| Compound | Space group | Method | Result |
|---|---|---|---|
| ThGeI6 | P-31m, no. 162 | r2SCAN+rVV10 | mn* parallel to the (001) plane 1.7 m0; me*[001] 0.87 m0 |
| PdCrO4 | Cmmm, no. 65 | DFT-r2SCAN | electron effective mass along [010] 0.42 m0; me*[001] 1.7 m0; a-axis electron effective mass 3.5 m0 |
| KCaBr3 | Cmcm, no. 63 | r2SCAN+rVV10 | a-axis electron effective mass 0.45 m0; electron effective mass along [010] 0.99 m0; me*[001] 1.9 m0 |
| SrEuGeSe4 | Ama2, no. 40 | r2SCAN+rVV10 | me*[001] 0.38 m0; a-axis electron effective mass 0.55 m0; electron effective mass along [010] 0.68 m0 |
| Cs2CeW3O12 | R-3m, no. 166 | DFT-r2SCAN | mn* parallel to the (001) plane 16 m0; me*[001] 6.1 m0 |
| Tl3PrNd2Se6 | C2/m | r2SCAN+rVV10 | a-axis electron effective mass 0.50 m0; electron effective mass along [010] 0.51 m0; effective mass of electrons along the ab-plane normal 4.0 m0 |
| LiBa2Fe2N3 | C2/c, no. 15 | DFT-r2SCAN | electron effective mass in a direction tilted 20 degrees from the perpendicular to the ab plane 1.3 m0; electron effective mass along [010] 3.7 m0; electron effective mass at 20° from the a axis 4.7 m0 |
| Mn2Am3Sb3O14 | R-3m, no. 166 | r2SCAN+U | mn* parallel to the (001) plane 6.6 m0; me*[001] 4.2 m0 |